Simulation summary

formula & symmetry & system & method & remark & result \\
\hline
Pt$_{2}$Ga$_{3}$(0001) surface & P$\bar{3}$m1, No. 164 & 21.0 Å film & DFT (PBE) & - & D(E) averaged from about 0.2 eV below to about 0.2 eV above E$_{F}$ 0.225 states/eV per atom \\
HfZrTaSe$_{6}$ & Cm, No. 8 & sheet, 1 layer & optB88-vdW & - & D(E) averaged from about 0.2 eV below to about 0.2 eV above E$_{F}$ 0.318 states/eV per atom \\
indium(III) telluride & R$\bar{3}$m, No. 166 & sheet, 2 layers & PBE+D4 & - & D(E) averaged from about 0.2 eV below to about 0.2 eV above E$_{F}$ 0.370 states/eV per atom \\
hcp Li & P63/mmc & (0001) surface, 10.0 Å film & revPBE & - & D(E) averaged from about 0.2 eV below to about 0.2 eV above E$_{F}$ 0.484 states/eV per atom \\
silver(110) surface & - & 7.1 Å film & SCC-DFTB (tight binding) & - & D(E) averaged from about 0.2 eV below to about 0.2 eV above E$_{F}$ 0.327 states/eV per atom \\
YAuZn4 & P6/mmm & (11-20) surface, 4.4 Å film & r²SCAN+rVV10 & doubtful & D(E) averaged from about 0.2 eV below to about 0.2 eV above E$_{F}$ 0.585 states/eV per atom \\
2H-NbS2 & P63/mmc & sheet, 1 layer & DFT-LDA & - & D(E) averaged from about 0.2 eV below to about 0.2 eV above E$_{F}$ 0.863 states/eV per atom \\
ScAl$_{2}$P$_{3}$(11$\bar{2}$0) surface & P$\bar{6}$m2, No. 187 & 7.3 Å film & DFT (PBEsol) & - & D(E) averaged from about 0.2 eV below to about 0.2 eV above E$_{F}$ 0.269 states/eV per atom \\
NaGa$_{4}$ & - & (100) film, about 8 Å thick, with In for the outermost Ga & optB88-vdW & doubtful & D(E) averaged from about 0.2 eV below to about 0.2 eV above E$_{F}$ 0.307 states/eV per atom \\
PtAgCuZn & Pmm2 & (110) surface, 6.7 Å film & optB88-vdW & - & D(E) averaged from about 0.2 eV below to about 0.2 eV above E$_{F}$ 0.425 states/eV per atom \\
MnP-type platinum monogermanide(001) surface & Pnma, No. 62 & 15.2 Å film & optB86b-vdW & - & D(E) averaged from about 0.2 eV below to about 0.2 eV above E$_{F}$ 0.360 states/eV per atom \\
YRu$_{2}$Si$_{2}$(100) surface & I4/mmm, No. 139 & 8.3 Å film & r2SCAN meta-GGA & - & D(E) averaged from about 0.2 eV below to about 0.2 eV above E$_{F}$ 0.622 states/eV per atom \\
rock-salt tantalum carbide & - & - & WC & - & D(E) averaged from about 0.2 eV below to about 0.2 eV above E$_{F}$ 0.321 states/eV per atom; average Fermi velocity 9.426 10⁵ m/s \\
BeZrB & - & (11-20) film, about 8 Å thick (on the ordered crystal's own axes), with Ga for the outermost Be & DFT-LDA & - & D(E) averaged from about 0.2 eV below to about 0.2 eV above E$_{F}$ 0.503 states/eV per atom \\
Nb$_{3}$CN$_{2}$(010) surface & Amm2, No. 38 & 18.3 Å film & r2SCAN meta-GGA & - & D(E) averaged from about 0.2 eV below to about 0.2 eV above E$_{F}$ 0.367 states/eV per atom \\
MnP-type NiSi & Pnma & (001) surface, 8.3 Å film & DFT (PBE) & - & D(E) averaged from about 0.2 eV below to about 0.2 eV above E$_{F}$ 0.441 states/eV per atom \\
Pd$_{2}$TeS$_{3}$(001) surface & P2$_{1}$, No. 4 & 12.4 Å film & DFT (PBE) & doubtful: the cells may differ in a second way, such as a distortion that only some of them made, so their differences needn't come from the stated change & D(E) averaged from about 0.2 eV below to about 0.2 eV above E$_{F}$ 0.283 states/eV per atom \\
GaAl$_{5}$(100) surface & C2/m, No. 12 & 12.1 Å film & DFT (PBEsol) & doubtful: the k-mesh, or the interpolation on it, may be too coarse & D(E) averaged from about 0.2 eV below to about 0.2 eV above E$_{F}$ 0.400 states/eV per atom \\
Ru$_{3}$Pt(100) surface & Imm2, No. 44 & 4.1 Å film & r2SCAN meta-GGA & - & D(E) averaged from about 0.2 eV below to about 0.2 eV above E$_{F}$ 1.394 states/eV per atom \\
CoNiI$_{4}$ & C2/m, No. 12 & sheet, 2 layers & rev-vdW-DF2 & - & D(E) averaged from about 0.2 eV below to about 0.2 eV above E$_{F}$ 0.693 states/eV per atom; spin polarization around the Fermi energy 38.23 %; maximum site-projected spin moment 1.124 μB \\
W$_{2}$Mo(010) surface & Fmmm, No. 69 & 6.7 Å film & DFT (PBE) & - & D(E) averaged from about 0.2 eV below to about 0.2 eV above E$_{F}$ 0.881 states/eV per atom \\
PdAu & R-3m & (10-10) surface, 5.7 Å film & DFT (PBEsol) & - & D(E) averaged from about 0.2 eV below to about 0.2 eV above E$_{F}$ 0.988 states/eV per atom \\
ZrTi3N4 & C2/m & (010) surface, 6.1 Å film & DFT-LDA & - & D(E) averaged from about 0.2 eV below to about 0.2 eV above E$_{F}$ 0.507 states/eV per atom \\
HfZrNbN3 & P3m1 & (11-20) surface, 4.8 Å film & DFT (PBEsol) & - & D(E) averaged from about 0.2 eV below to about 0.2 eV above E$_{F}$ 0.515 states/eV per atom \\
Sc$_{2}$Ni$_{2}$Sn(100) surface & P4/mbm, No. 127 & 3.6 Å film & DFT (PBE) & - & D(E) averaged from about 0.2 eV below to about 0.2 eV above E$_{F}$ 0.819 states/eV per atom \\
ZrVSi2 & Pmn21 & (100) surface, 7.3 Å film & DFT (PBE) & - & D(E) averaged from about 0.2 eV below to about 0.2 eV above E$_{F}$ 0.840 states/eV per atom \\
CoPdGe$_{2}$(100) surface & Pmn2$_{1}$, No. 31 & 8.5 Å film & r2SCAN meta-GGA & - & D(E) averaged from about 0.2 eV below to about 0.2 eV above E$_{F}$ 0.559 states/eV per atom \\
TaNb$_{3}$Mo$_{2}$(11$\bar{2}$0) surface & P$\bar{3}$m1, No. 164 & 4.6 Å film & DFT (PBE) & - & D(E) averaged from about 0.2 eV below to about 0.2 eV above E$_{F}$ 1.285 states/eV per atom \\
Ni3In2Bi2 & C2/m & (001) surface, 15.4 Å film & DFT-LDA & - & D(E) averaged from about 0.2 eV below to about 0.2 eV above E$_{F}$ 0.593 states/eV per atom \\
LaI & P63/mmc & (11-20) surface, 9.9 Å film & r²SCAN+rVV10 & - & D(E) averaged from about 0.2 eV below to about 0.2 eV above E$_{F}$ 0.789 states/eV per atom \\
TiCoNi2Al2 & Amm2 & - & DFT-LDA & - & D(E) averaged from about 0.2 eV below to about 0.2 eV above E$_{F}$ 0.624 states/eV per atom \\
CrB-type calcium monosilicide(001) surface & - & 7.7 Å film & DFT (PBE) & - & D(E) averaged from about 0.2 eV below to about 0.2 eV above E$_{F}$ 0.477 states/eV per atom \\